Within r2SCAN, Sr2ZnH6 [No. 225] is found to have a theoretical band gap E_g of 1.86 eV.